W4RuRhAg2 (P4/mmm), 1 + 1 superlattice; r²SCAN; volume 15.4 Å³ per atom
Li4CaPbP2H2 (Amm2), 1 + 1 superlattice; r²SCAN; volume 15.7 Å³ per atom
In2H2SeS (P-1), superlattice period 2 + 2; LDA (remark: doubtful: it relaxed to a cell whose proportions differ from the given one's by over 8%); volume 21.3 Å³ per atom
Pt3PdCoNiSi3Ge3 (Pm), superlattice period 1 + 1; r²SCAN; volume 14.2 Å³ per atom
Hf6Ge2N (P-31m); PET-MAD-S 1.6 (machine-learned potential); volume 19.6 Å³ per atom
KGaS2 (C2); r²SCAN; volume 30.6 Å³ per atom
NbMoS4 (R3m), 2 + 2 superlattice; BEEF-vdW; volume 20.1 Å³ per atom
Hf2Zn (I4/mmm); vdW-DF3-opt1; volume 19.0 Å³ per atom